First-principles data

At the PBEsol level, Pt2YGe2 [I4/mmm] shows a volume per atom of 18 Å³ per atom. According to r2SCAN, NiZr2Si [Amm2] has a density ρ of 6.413 g/cm^3 and a ⟨d_NN⟩ of 2.555 Å.